Simulation summary

| Compound | Space group | Case | Functional | Result | lab value |
|---|---|---|---|---|---|
| NaCl-type AgCl | - | - | DFT-PBEsol | computed energy band gap 0.72 eV | band gap = 3.2 eV (indirect) |
| orthorhombic Cu2MnSiSe4 | Pmn2_1 | - | DFT-PBEsol | largest local magnetic moment (spin contribution) 4.133 Bohr magnetons | - |
| CoAl2SO8 | Cmmm | -1.6% biaxial strain in the (001) plane | DFT-HSE06 | largest local magnetic moment (spin contribution) 0.871 Bohr magnetons; ⟨σ_∥⟩ (tension positive) -8.103 GPa | - |
| monoclinic La4PdO7 | C2/m | +0.5% uniaxial strain along [001] | DFT-PBEsol | strain energy 0.124 meV/atom; σ_uniaxial (tensile > 0) 0.594 GPa | - |
| orthorhombic ZrS3 | Cmcm | +1.5% uniaxial strain along [001], other dimensions held | MN12-SX | computed minimum direct band gap 2.115 eV | unstrained ZrS3 (ZrSe3 type, P21/m): smallest direct gap = 2.57 eV (single crystal, E perpendicular to b, optical absorption) |
| tetragonal Ag4TiTe4 | I-42m | - | TASK | computed minimum direct band gap 1.512 eV | - |
| triclinic Ni12AlAgCu2 | P-1 | - | HSE12 | computed energy band gap 0.00 eV | - |
| orthorhombic HfZr2N | Cmmm | - | PBEsol+SOC | density of states within about 0.2 eV of the Fermi energy 0.520 states/eV per atom | - |
| trigonal PbBiPO6 | P312 | - | DFT-r2SCAN | density 7.343 g/cm3; average nearest-neighbor distance 1.866 Å; a 5.151 Å; c lattice constant 5.347 Å; ⟨d_NN⟩ (Pb site, 6-fold coordination) 2.564 Å | - |
| monoclinic ordered Mg0.5Zn0.5S0.5Se0.5 | P2/m | at 3 GPa | vdW-DF-cx | density of states within about 0.2 eV of the Fermi energy 0.176 states/eV per atom | - |
| tetragonal Co5Ni3 | I-4m2 | - | EAM (force field) | volume 11.1 Å3/atom | - |
| monoclinic Mg2Pb3GeSn2S8 | C2/m | - | PET-MAD-S 1.6 (machine-learned potential) | bulk modulus 60 GPa | - |
| Mg3Cd3SSe5 | P3m1 | - | HSE12s | computed minimum direct band gap 2.153 eV | - |
| Ca2TiSnPN3 | Pm | -2.4% biaxial strain in the (001) plane | DFT-r2SCAN | strain energy 12.67 meV/atom; ⟨σ_∥⟩ (tension positive) -5.628 GPa | - |
| tetragonal TiIr2Ni | I-4m2 | on the lattice of TiCo2Ni | PBEsol+DMFT | computed energy band gap 0.00 eV | - |
| orthorhombic Ge2Sn7C | Imm2 | - | DFT (LDA) | density of states within about 0.2 eV of the Fermi energy 0.252 states/eV per atom | - |